| Crystal | Symmetry | System | Method | Result |
|---|---|---|---|---|
| Ca$_{2}$AuO$_{2}$Br(11$\bar{2}$0) surface | R$\bar{3}$m | 5.7 Å film | HSE06 | electron affinity χ 1.7 eV |
| Zr$_{8}$NO$_{3}$ | C2/m | - | rMS-RPBEl | density of states N(E) averaged over approximately E$_{F}$ ± 0.4 eV 0.458 states/eV per atom |
| CsCl$_{2}$(010) surface | C2/m | 11.8 Å film | HSE06 | computed direct band gap 2.608 eV |
| Pd$_{2}$Au | I4/mmm | neutral point defect B$_\text{i}$, 27-atom cell | r2SCAN | largest host-atom relaxation distance 0.114 Å |